Relaxed structures from a DFT study of the etch step HF(g) → F (on 1 In) + H (on 1 O) (HF splitting its H-F bond, starting over In and O) on fluorinated bixbyite In2O3(111), with 10.1 F per nm²

They can include metastable forms and reference structures, such as a clean host or a free molecule. Learned potentials proposed many of the starting structures, and made any amorphous part.

A slab (F19HIn48O63), relaxed in r2SCAN+rVV10 with the first 40 atoms held:
131
Lattice="14.3236 0 0 -7.1618 12.4046 0 0 0 22.5" pbc="T T F"
O -0.072 6.263 6
O 1.769 9.211 6
O -1.705 9.331 6
O 3.417 6.011 6.369
O -3.668 6.436 6.37
O 0.243 12.359 6.369
O 10.505 0.03 6.508
O 8.788 2.981 6.468
O 1.933 3.287 6.508
O 5.347 3.3 6.468
O 7.343 6.12 6.468
O 9.039 9.083 6.508
In -0.003 8.268 6.784
In 6.966 1.944 6.857
In 9.152 5.06 6.857
In 5.36 5.396 6.857
In -1.804 5.543 6.966
In 3.259 8.071 6.965
In -1.463 11.191 6.966
In 10.611 2.016 7.104
In 3.6 2.203 7.105
In 1.517 5.307 7.093
In 7.267 8.181 7.105
In -3.327 8.433 7.094
In 1.802 11.065 7.093
In 0.326 2.225 7.333
In -5.4 11.005 7.333
In 5.066 11.575 7.333
O 1.904 0.682 7.372
O 12.775 1.308 7.37
O 6.798 10.41 7.373
O 5.116 0.781 7.595
O 11.085 4.04 7.595
O 5.277 7.579 7.595
O -0.346 4.232 7.854
O 3.665 9.989 7.854
O -3.326 10.585 7.854
O 1.596 7.308 8.069
O -1.633 7.364 8.07
O 0.03 10.133 8.069
O 7.248 2.186 8.938
O 5.444 5.051 8.932
O 8.794 5.122 8.922
O 10.53 1.808 9.241
O 3.454 2.375 9.229
O 7.457 8.181 9.228
O -3.922 8.262 9.311
O 1.935 4.913 9.358
O 1.961 11.632 9.395
O 0.325 2.003 9.496
O -5.623 11.14 9.483
O 5.306 11.673 9.462
In 5.349 1.278 9.756
In 12.588 1.345 9.781
In 10.516 4.003 9.766
In 5.613 7.102 9.78
In 2.051 0.836 9.858
In 7.161 4.078 9.944
In 6.862 10.197 9.852
In 0.034 4.189 9.979
In -3.617 10.26 9.977
In 3.545 10.332 9.973
In 3.797 4.296 10.133
In 8.943 6.935 10.082
In 1.782 6.991 10.115
In -2.056 7.371 10.11
In 8.712 1.153 10.21
In 0.232 10.468 10.155
O -1.912 3.404 10.534
O 5.172 9.051 10.539
O -3.256 12.302 10.466
O -0.253 6.317 10.57
O -1.625 9.468 10.553
O 6.829 0.098 10.691
O 10.789 5.888 10.749
O 3.83 6.477 10.74
O 1.825 9.046 10.719
O 5.508 3.111 10.923
O 8.905 3.242 10.996
O 7.078 5.922 10.961
O 12.812 0.93 11.86
O 1.784 0.841 11.985
O 7.173 10.433 11.97
O 3.687 10.842 12.03
O 0.214 4.07 12.14
O 8.906 7.579 12.091
O -3.896 10.118 12.139
O 3.332 4.191 12.226
F 1.73 6.467 12.31
O 8.926 0.879 12.381
O -1.994 7.418 12.419
O 0.122 10.505 12.492
In -1.511 2.938 12.651
F 5.834 7.448 12.726
In -1.79 9.436 12.735
In -3.708 12.167 12.671
In -0.332 6.171 12.773
In 5.282 9.566 12.759
In -7.067 12.397 12.845
In 6.971 0.142 12.901
O 5.065 0.993 12.94
In 3.821 6.385 12.904
In 10.554 6.444 12.916
In 1.959 9.562 12.925
In 4.926 3.027 12.971
In 7.469 6.126 13.02
In 10.855 0.208 13.125
In 9.163 2.961 13.128
F 7.018 2.875 13.335
F -2.157 4.956 13.341
In 8.705 9.272 13.318
O 3.586 8.405 13.405
O 11.092 2.248 13.52
O 9.162 5.006 13.453
F 5.594 5.082 13.538
In 1.732 3.776 13.577
F 0.273 8.134 13.563
F 0.146 2.071 13.923
F -2.177 11.013 13.983
F -5.442 11.388 14.02
F 5.507 11.78 13.997
F -3.803 8.311 14.146
F 3.188 2.52 14.316
F 6.779 9.512 14.268
F 2.463 11.216 14.258
F 0.35 5.134 14.48
F 2.966 5.352 14.504
F 8.048 7.404 14.524
F 7.278 0.473 14.924
H 8.094 1.344 15.105
F 8.839 2.126 15.126

A slab (F19HIn48O63), relaxed in r2SCAN+rVV10 with the first 40 atoms held:
131
Lattice="14.3236 0 0 -7.1618 12.4046 0 0 0 22.5" pbc="T T F"
O -0.072 6.263 6
O 1.769 9.211 6
O -1.705 9.331 6
O 3.417 6.011 6.369
O -3.668 6.436 6.37
O 0.243 12.359 6.369
O 10.505 0.03 6.508
O 8.788 2.981 6.468
O 1.933 3.287 6.508
O 5.347 3.3 6.468
O 7.343 6.12 6.468
O 9.039 9.083 6.508
In -0.003 8.268 6.784
In 6.966 1.944 6.857
In 9.152 5.06 6.857
In 5.36 5.396 6.857
In -1.804 5.543 6.966
In 3.259 8.071 6.965
In -1.463 11.191 6.966
In 10.611 2.016 7.104
In 3.6 2.203 7.105
In 1.517 5.307 7.093
In 7.267 8.181 7.105
In -3.327 8.433 7.094
In 1.802 11.065 7.093
In 0.326 2.225 7.333
In -5.4 11.005 7.333
In 5.066 11.575 7.333
O 1.904 0.682 7.372
O 12.775 1.308 7.37
O 6.798 10.41 7.373
O 5.116 0.781 7.595
O 11.085 4.04 7.595
O 5.277 7.579 7.595
O -0.346 4.232 7.854
O 3.665 9.989 7.854
O -3.326 10.585 7.854
O 1.596 7.308 8.069
O -1.633 7.364 8.07
O 0.03 10.133 8.069
O 7.245 2.191 8.929
O 5.436 5.05 8.933
O 8.789 5.126 8.923
O 10.548 1.804 9.225
O 3.436 2.37 9.221
O 7.457 8.183 9.23
O -3.925 8.273 9.32
O 1.922 4.909 9.359
O 1.967 11.616 9.364
O 0.322 1.998 9.504
O -5.616 11.153 9.489
O 5.305 11.676 9.472
In 5.358 1.273 9.745
In 12.591 1.349 9.778
In 10.519 4.014 9.758
In 5.612 7.095 9.792
In 6.867 10.197 9.85
In 2.058 0.842 9.875
In 7.152 4.072 9.961
In 0.022 4.187 9.983
In -3.615 10.27 9.989
In 3.551 10.329 9.972
In 3.784 4.296 10.126
In 8.937 6.934 10.096
In 1.776 6.983 10.109
In -2.064 7.38 10.112
In 8.722 1.141 10.15
In 0.231 10.495 10.153
O 5.174 9.054 10.534
O -3.234 12.317 10.5
O -1.924 3.397 10.551
O -0.265 6.318 10.574
O -1.613 9.478 10.553
O 6.839 0.12 10.716
O 10.795 5.894 10.745
O 3.815 6.483 10.742
O 1.826 9.044 10.699
O 5.466 3.088 10.896
O 8.917 3.22 10.956
O 7.073 5.911 10.962
O 12.809 0.938 11.88
O 1.825 0.857 12.013
O 7.173 10.444 11.968
O 0.205 4.061 12.137
O 8.89 7.562 12.101
O -3.873 10.145 12.147
O 3.689 10.797 12.062
O 9.054 0.793 12.241
O 3.332 4.21 12.229
F 1.708 6.506 12.309
O -2.005 7.441 12.437
O 0.166 10.532 12.477
In -1.543 2.958 12.678
F 5.846 7.428 12.674
In -1.762 9.465 12.726
In -3.629 12.215 12.694
In -0.349 6.175 12.774
In 5.307 9.524 12.756
F 7.029 3.679 12.939
In 3.794 6.386 12.923
In 10.542 6.461 12.928
In 1.966 9.511 12.867
In -7.032 12.4 12.857
In 7.099 0.189 12.972
In 10.95 0.226 13.034
In 4.958 3.094 12.971
In 7.436 5.993 13.044
O 5.194 1.059 13.058
In 9.124 2.937 13.067
F -2.154 4.96 13.329
In 8.71 9.262 13.302
O 3.588 8.401 13.433
O 9.237 4.981 13.466
O 11.05 2.249 13.58
In 1.717 3.771 13.573
F 0.26 8.16 13.562
F 5.409 5.208 13.754
F 0.124 2.066 13.927
F -2.188 11.041 13.976
F -5.431 11.389 14.018
F 5.535 11.782 14.003
F -3.855 8.314 14.178
F 7.855 1.758 14.297
F 3.191 2.517 14.287
F 6.803 9.487 14.265
F 2.501 11.226 14.344
F 0.28 5.109 14.475
F 2.833 5.371 14.503
F 7.98 7.3 14.519
H 1.272 11.516 14.931
F 0.3 11.681 15.034

A slab (F19HIn48O63), relaxed in r2SCAN+rVV10 with the first 40 atoms held:
131
Lattice="14.3236 0 0 -7.1618 12.4046 0 0 0 22.5" pbc="T T F"
O -0.072 6.263 6
O 1.769 9.211 6
O -1.705 9.331 6
O 3.417 6.011 6.369
O -3.668 6.436 6.37
O 0.243 12.359 6.369
O 10.505 0.03 6.508
O 8.788 2.981 6.468
O 1.933 3.287 6.508
O 5.347 3.3 6.468
O 7.343 6.12 6.468
O 9.039 9.083 6.508
In -0.003 8.268 6.784
In 6.966 1.944 6.857
In 9.152 5.06 6.857
In 5.36 5.396 6.857
In -1.804 5.543 6.966
In 3.259 8.071 6.965
In -1.463 11.191 6.966
In 10.611 2.016 7.104
In 3.6 2.203 7.105
In 1.517 5.307 7.093
In 7.267 8.181 7.105
In -3.327 8.433 7.094
In 1.802 11.065 7.093
In 0.326 2.225 7.333
In -5.4 11.005 7.333
In 5.066 11.575 7.333
O 1.904 0.682 7.372
O 12.775 1.308 7.37
O 6.798 10.41 7.373
O 5.116 0.781 7.595
O 11.085 4.04 7.595
O 5.277 7.579 7.595
O -0.346 4.232 7.854
O 3.665 9.989 7.854
O -3.326 10.585 7.854
O 1.596 7.308 8.069
O -1.633 7.364 8.07
O 0.03 10.133 8.069
O 7.248 2.191 8.919
O 5.432 5.05 8.934
O 8.793 5.141 8.922
O 10.56 1.809 9.215
O 3.436 2.369 9.216
O 7.459 8.169 9.237
O 1.907 4.912 9.352
O -3.937 8.279 9.352
O 1.979 11.61 9.355
O 0.311 1.991 9.512
O -5.604 11.149 9.487
O 5.314 11.677 9.473
In 5.366 1.279 9.739
In 12.582 1.34 9.807
In 10.512 4.027 9.757
In 5.61 7.085 9.813
In 6.871 10.192 9.829
In 2.062 0.842 9.866
In 7.153 4.07 9.944
In 0.015 4.185 9.984
In -3.588 10.283 9.975
In 3.561 10.331 9.987
In 8.748 1.146 10.115
In 3.771 4.294 10.12
In 8.92 6.931 10.145
In 1.764 6.989 10.114
In -2.076 7.381 10.117
In 0.247 10.486 10.143
O 5.186 9.052 10.528
O -3.219 12.323 10.502
O -1.939 3.397 10.556
O -0.283 6.324 10.585
O -1.596 9.471 10.551
O 6.868 0.122 10.688
O 3.797 6.473 10.738
O 1.819 9.051 10.72
O 10.784 5.906 10.763
O 5.471 3.087 10.891
O 8.909 3.22 10.937
O 7.08 5.882 10.976
O 12.761 0.94 11.928
O 7.205 10.456 11.942
O 1.833 0.855 11.995
O 0.182 4.058 12.131
O -3.821 10.162 12.138
O 3.72 10.781 12.069
O 9.127 0.827 12.192
O 3.277 4.152 12.191
O 8.812 7.528 12.191
F 1.691 6.498 12.312
O -2.039 7.457 12.48
O 0.142 10.553 12.496
F 5.793 7.374 12.601
In -1.559 2.964 12.673
In -1.717 9.474 12.727
In -3.607 12.24 12.704
In 0.121 0.015 12.824
In -0.367 6.18 12.78
In 5.337 9.487 12.761
In 7.174 0.196 12.889
In 3.773 6.38 12.924
In 1.978 9.536 12.905
O 5.241 1.028 13.049
In 4.922 3.057 12.95
F 7.031 3.528 13.031
In 10.52 6.447 12.954
In 9.109 2.905 13.05
In 7.393 5.929 13.078
In 10.895 0.134 13.194
In 8.777 9.369 13.167
F -2.154 4.964 13.336
O 9.245 4.936 13.406
O 3.593 8.391 13.444
F 0.245 8.178 13.543
O 11.05 2.289 13.642
In 1.699 3.746 13.557
F 5.334 5.099 13.644
F 0.11 2.057 13.924
F 5.597 11.581 13.936
F -2.188 11.009 14.019
F -5.416 11.432 13.997
F 3.162 2.441 14.24
F -4.033 8.253 14.235
F 6.943 9.234 14.176
F 2.244 11.24 14.188
F 7.934 1.544 14.336
F 0.271 5.1 14.467
F 2.825 5.325 14.485
F 7.449 6.667 14.891
H 11.085 1.628 14.999
F 11.037 0.748 15.447

A slab (F19HIn48O63), relaxed in r2SCAN+rVV10 with the first 40 atoms held:
131
Lattice="14.3236 0 0 -7.1618 12.4046 0 0 0 22.5" pbc="T T F"
O -0.072 6.263 6
O 1.769 9.211 6
O -1.705 9.331 6
O 3.417 6.011 6.369
O -3.668 6.436 6.37
O 0.243 12.359 6.369
O 10.505 0.03 6.508
O 8.788 2.981 6.468
O 1.933 3.287 6.508
O 5.347 3.3 6.468
O 7.343 6.12 6.468
O 9.039 9.083 6.508
In -0.003 8.268 6.784
In 6.966 1.944 6.857
In 9.152 5.06 6.857
In 5.36 5.396 6.857
In -1.804 5.543 6.966
In 3.259 8.071 6.965
In -1.463 11.191 6.966
In 10.611 2.016 7.104
In 3.6 2.203 7.105
In 1.517 5.307 7.093
In 7.267 8.181 7.105
In -3.327 8.433 7.094
In 1.802 11.065 7.093
In 0.326 2.225 7.333
In -5.4 11.005 7.333
In 5.066 11.575 7.333
O 1.904 0.682 7.372
O 12.775 1.308 7.37
O 6.798 10.41 7.373
O 5.116 0.781 7.595
O 11.085 4.04 7.595
O 5.277 7.579 7.595
O -0.346 4.232 7.854
O 3.665 9.989 7.854
O -3.326 10.585 7.854
O 1.596 7.308 8.069
O -1.633 7.364 8.07
O 0.03 10.133 8.069
O 7.254 2.184 8.921
O 5.433 5.047 8.932
O 8.793 5.135 8.921
O 10.564 1.812 9.22
O 3.436 2.367 9.216
O 7.456 8.167 9.235
O 1.913 4.908 9.343
O -3.944 8.277 9.348
O 1.981 11.61 9.365
O 0.301 1.984 9.519
O -5.604 11.151 9.483
O 5.312 11.678 9.485
In 5.377 1.274 9.745
In 12.574 1.334 9.836
In 10.514 4.025 9.756
In 5.61 7.082 9.814
In 6.871 10.187 9.824
In 2.062 0.842 9.864
In 7.152 4.068 9.938
In 0.021 4.188 9.973
In -3.592 10.285 9.968
In 3.557 10.326 9.995
In 8.761 1.144 10.136
In 3.774 4.29 10.121
In 8.92 6.927 10.142
In 1.77 6.982 10.107
In -2.076 7.384 10.113
In 0.24 10.485 10.144
O 5.183 9.052 10.528
O -1.612 9.475 10.529
O -3.216 12.328 10.502
O -1.933 3.395 10.567
O -0.278 6.325 10.579
O 6.893 0.135 10.711
O 3.798 6.466 10.735
O 1.815 9.041 10.71
O 10.788 5.902 10.753
O 5.471 3.085 10.889
O 8.906 3.216 10.937
O 7.082 5.881 10.972
O 7.217 10.444 11.927
O 1.818 0.847 11.992
O 12.713 0.953 11.997
O 0.225 4.072 12.112
O -3.823 10.176 12.131
O 3.693 10.751 12.09
O 9.176 0.855 12.235
O 3.284 4.151 12.195
O 8.817 7.529 12.186
F 1.698 6.519 12.311
O -2.035 7.465 12.457
O 0.112 10.52 12.452
F 5.786 7.363 12.585
In -1.497 2.991 12.664
In -1.751 9.481 12.714
In -3.606 12.255 12.707
In -0.353 6.194 12.774
In 5.341 9.471 12.763
In -7.053 12.402 12.822
In 7.203 0.153 12.916
In 3.774 6.366 12.927
In 10.528 6.446 12.941
In 1.951 9.482 12.896
O 5.26 1.017 13.043
In 9.055 2.922 13.048
In 4.926 3.046 12.95
F 7.014 3.558 13.021
In 7.388 5.948 13.081
In 8.789 9.373 13.155
In 10.865 0.048 13.275
F -2.123 4.995 13.305
O 9.237 4.95 13.389
O 3.592 8.374 13.448
In 1.711 3.74 13.567
F 0.245 8.164 13.57
O 11.055 2.54 13.663
F 5.324 5.096 13.654
F 0.13 2.081 13.925
F 5.645 11.461 13.906
F -2.192 11.011 14.022
F -5.417 11.436 13.992
F 3.171 2.416 14.229
F -4.01 8.259 14.216
F 6.97 9.159 14.152
F 2.054 11.2 14.156
F 7.894 1.565 14.328
F 0.269 5.089 14.455
F 2.817 5.319 14.494
H 11.128 2.067 14.55
F 7.422 6.6 14.924
F 11.066 0.689 15.179

A slab (F19HIn48O63), relaxed in r2SCAN+rVV10 with the first 40 atoms held:
131
Lattice="14.3236 0 0 -7.1618 12.4046 0 0 0 22.5" pbc="T T F"
O -0.072 6.263 6
O 1.769 9.211 6
O -1.705 9.331 6
O 3.417 6.011 6.369
O -3.668 6.436 6.37
O 0.243 12.359 6.369
O 10.505 0.03 6.508
O 8.788 2.981 6.468
O 1.933 3.287 6.508
O 5.347 3.3 6.468
O 7.343 6.12 6.468
O 9.039 9.083 6.508
In -0.003 8.268 6.784
In 6.966 1.944 6.857
In 9.152 5.06 6.857
In 5.36 5.396 6.857
In -1.804 5.543 6.966
In 3.259 8.071 6.965
In -1.463 11.191 6.966
In 10.611 2.016 7.104
In 3.6 2.203 7.105
In 1.517 5.307 7.093
In 7.267 8.181 7.105
In -3.327 8.433 7.094
In 1.802 11.065 7.093
In 0.326 2.225 7.333
In -5.4 11.005 7.333
In 5.066 11.575 7.333
O 1.904 0.682 7.372
O 12.775 1.308 7.37
O 6.798 10.41 7.373
O 5.116 0.781 7.595
O 11.085 4.04 7.595
O 5.277 7.579 7.595
O -0.346 4.232 7.854
O 3.665 9.989 7.854
O -3.326 10.585 7.854
O 1.596 7.308 8.069
O -1.633 7.364 8.07
O 0.03 10.133 8.069
O 7.237 2.218 8.927
O 5.423 5.04 8.935
O 8.81 5.126 8.933
O 10.545 1.82 9.222
O 3.437 2.376 9.233
O 7.466 8.155 9.236
O 1.969 11.636 9.323
O 1.885 4.903 9.383
O -3.937 8.27 9.369
O 0.324 1.981 9.511
O -5.604 11.134 9.491
O 5.318 11.687 9.469
In 5.334 1.311 9.743
In 10.561 4.008 9.78
In 5.594 7.089 9.773
In 6.862 10.189 9.806
In 2.049 0.835 9.891
In 12.582 1.363 9.862
In 7.15 4.072 9.945
In 0.003 4.14 10.049
In -3.578 10.284 9.973
In 3.548 10.328 9.954
In 8.736 1.165 10.099
In 8.925 6.913 10.133
In 1.749 6.997 10.104
In -2.073 7.393 10.108
In 0.259 10.517 10.126
In 3.747 4.313 10.16
O 5.186 9.046 10.508
O -1.573 9.491 10.527
O -3.226 12.317 10.513
O -1.917 3.386 10.593
O -0.3 6.303 10.555
O 6.837 0.158 10.655
O 3.795 6.498 10.706
O 1.807 9.065 10.688
O 10.769 5.897 10.8
O 5.449 3.123 10.939
O 8.927 3.281 11
O 7.066 5.888 10.955
O 12.789 0.902 11.928
O 7.227 10.326 11.94
O 1.798 0.774 12.014
O 3.683 10.783 11.989
O -3.789 10.1 12.135
O 9.088 0.805 12.161
O 0.207 4.042 12.246
O 8.809 7.398 12.245
O 3.253 4.288 12.272
F 1.682 6.608 12.271
O -2.036 7.49 12.418
O 0.192 10.646 12.449
F 5.778 7.355 12.605
In -0.4 6.185 12.704
In -1.619 9.491 12.695
In 5.319 9.465 12.737
In -3.626 12.207 12.706
In 7.1 0.252 12.841
In -7.054 12.243 12.811
In 3.748 6.415 12.898
In 10.594 6.431 12.928
In 1.998 9.605 12.882
O 5.176 1.078 13.049
In 4.871 3.113 12.998
F 7.103 3.626 13.035
In 7.314 5.93 13.02
In 10.962 0.147 13.076
In -1.353 2.816 13.103
In 9.156 2.792 13.06
In 8.833 9.297 13.162
F -2.155 4.967 13.375
F 0.196 8.338 13.441
O 3.59 8.42 13.424
O 11.054 2.167 13.672
O 9.372 4.866 13.663
F 5.355 5.135 13.673
In 1.693 4.056 13.819
F 5.445 11.305 13.903
F -2.132 11.039 13.965
F -5.348 11.307 14.001
F 7.02 9.009 14.146
F 2.397 11.298 14.203
F -0.401 1.144 14.258
F 7.87 1.558 14.317
F 3.173 2.632 14.323
F -4.038 8.126 14.274
H 9.015 5.117 14.55
F 0.486 5.807 14.463
F 2.982 5.503 14.635
F -0.025 3.393 14.759
F 7.689 6.164 14.957

A slab (F19HIn48O63), relaxed in r2SCAN+rVV10 with the first 40 atoms held:
131
Lattice="14.3236 0 0 -7.1618 12.4046 0 0 0 22.5" pbc="T T F"
O -0.072 6.263 6
O 1.769 9.211 6
O -1.705 9.331 6
O 3.417 6.011 6.369
O -3.668 6.436 6.37
O 0.243 12.359 6.369
O 10.505 0.03 6.508
O 8.788 2.981 6.468
O 1.933 3.287 6.508
O 5.347 3.3 6.468
O 7.343 6.12 6.468
O 9.039 9.083 6.508
In -0.003 8.268 6.784
In 6.966 1.944 6.857
In 9.152 5.06 6.857
In 5.36 5.396 6.857
In -1.804 5.543 6.966
In 3.259 8.071 6.965
In -1.463 11.191 6.966
In 10.611 2.016 7.104
In 3.6 2.203 7.105
In 1.517 5.307 7.093
In 7.267 8.181 7.105
In -3.327 8.433 7.094
In 1.802 11.065 7.093
In 0.326 2.225 7.333
In -5.4 11.005 7.333
In 5.066 11.575 7.333
O 1.904 0.682 7.372
O 12.775 1.308 7.37
O 6.798 10.41 7.373
O 5.116 0.781 7.595
O 11.085 4.04 7.595
O 5.277 7.579 7.595
O -0.346 4.232 7.854
O 3.665 9.989 7.854
O -3.326 10.585 7.854
O 1.596 7.308 8.069
O -1.633 7.364 8.07
O 0.03 10.133 8.069
O 7.218 2.194 8.928
O 5.429 5.034 8.934
O 8.785 5.134 8.918
O 10.548 1.819 9.221
O 3.441 2.35 9.236
O 7.46 8.172 9.228
O -3.926 8.295 9.344
O 1.968 11.635 9.341
O 1.917 4.903 9.352
O 0.32 2 9.508
O -5.595 11.147 9.504
O 5.315 11.681 9.469
In 5.342 1.262 9.76
In 12.587 1.35 9.794
In 10.516 4.019 9.762
In 5.611 7.09 9.788
In 6.873 10.191 9.844
In 2.044 0.838 9.915
In 7.147 4.072 9.948
In 0.015 4.189 9.988
In -3.594 10.286 10.031
In 3.557 10.336 9.963
In 8.715 1.162 10.111
In 3.774 4.291 10.122
In 8.94 6.937 10.1
In 1.775 6.985 10.102
In -2.068 7.385 10.11
In 0.262 10.489 10.127
O 5.171 9.045 10.503
O -1.601 9.484 10.533
O -1.928 3.397 10.565
O -0.268 6.323 10.565
O -3.246 12.333 10.618
O 6.83 0.138 10.741
O 10.79 5.897 10.742
O 3.812 6.478 10.727
O 1.879 9.036 10.658
O 5.467 3.079 10.939
O 8.896 3.248 10.954
O 7.068 5.894 10.962
O 12.783 0.941 11.898
O 1.746 0.824 12.034
O 7.154 10.407 11.956
O 3.724 10.805 12.047
O 0.2 4.086 12.145
O 8.877 7.551 12.113
O 9.102 0.847 12.159
O 3.296 4.243 12.208
F 1.687 6.586 12.31
O -3.781 10.112 12.264
O 0.276 10.495 12.33
O -2.02 7.445 12.422
F 5.84 7.409 12.625
In -1.543 2.954 12.7
In -1.664 9.458 12.704
In 5.304 9.505 12.719
In -0.362 6.187 12.767
In -3.776 12.147 12.806
In 7.252 0.082 12.944
In 3.78 6.413 12.896
In 10.543 6.45 12.934
In 2.017 9.53 12.863
In -7.103 12.358 12.869
In 4.958 3.201 12.987
In 7.441 5.977 13.035
In 10.907 0.212 13.076
In 9.128 2.914 13.069
F 7.048 3.616 13.089
O 5.347 1.149 13.234
F -2.161 4.961 13.335
O 3.604 8.409 13.448
In 8.657 9.182 13.388
O 9.234 4.965 13.459
O 11.046 2.246 13.61
In 1.705 3.812 13.601
F 0.193 8.211 13.56
F 5.411 5.235 13.74
F 0.137 2.129 13.944
F -1.601 11.102 13.922
F -5.647 11.236 14.03
F 5.494 11.783 14.042
H 4.963 0.89 14.124
F 2.216 11.347 14.132
F -3.917 8.216 14.243
F 7.95 1.538 14.33
F 6.709 9.421 14.273
F 3.317 2.761 14.359
F 0.267 5.153 14.483
F 2.807 5.457 14.482
F 7.928 7.276 14.535
F 3.63 0.216 14.734
